DFT results

Compound; Space group; Functional; Result; observed
ordered Ga0.75Al0.25N; Cm; DD-RSH-CAM with spin-orbit coupling; calculated Eg^dir − Eg (DD-RSH-CAM) 0.00 eV; -
Sc2VAl3; R-3m; r2SCAN; K0 95 GPa; -
Sc5SiTe5; C2/m; r2SCAN; volume 26.5 Å³ per atom; -
orpiment (As2S3); -; HSE06; calculated direct band gap 3.00 eV; As2S3 (phase not stated): smallest direct gap = 2.9 eV (single crystal, optical absorption and reflectivity)
SrCa7Hf12O32; Cm; r2SCAN; K0 124 GPa; -
CaTi(BO3)2; R-3; DD-RSH-CAM; calculated Eg^dir − Eg (DD-RSH-CAM) 0.00 eV; -
InPO4; Pnma; HSE06; magnetic moment 0.00 μB/atom; -
B2 RhGa; -; r2SCAN; "r.m.s. velocity on the Fermi surface 7.08 10⁵ m/s; plasma frequency along the a axis 5.32 eV; ωp,b 5.32 eV; plasma energy along the c direction 5.32 eV"; -
Na5Mn2(CO3)2(PO4)2; P-1; r²SCAN+U; K0 61 GPa; -
Fe7Ir; Im-3m; r2SCAN; magnetic moment 2.50 μB/atom; -
Rb2Sn2(NH3); P2_1/c; an optimally tuned hybrid (PBE-based); "tuned short-range Fock exchange fraction α 33.8 %; spread of the WF selected for tuning 6.91 Å²"; -
C2N2; Pbca; r2SCAN; electronic dielectric permittivity εel (r2SCAN meta-GGA) 2.35; -
Mg6Al7; R-3m; r2SCAN; "density 2.24 g/cm³; energy relative to competing phases 4 meV atom⁻¹; cohesive energy Ec 2.73 eV per atom; DOS at EF 0.37 per eV per atom"; -
Ca3Ag8; Im-3m; r2SCAN; "shear modulus 21 GPa; Young's modulus (Y) 55 GPa"; -
Y2ZnO4; C2/m; r2SCAN; K0 130 GPa; -
TlNiS; P2_1/c; HSE06 with spin-orbit coupling; calculated E_gap 0.47 eV; -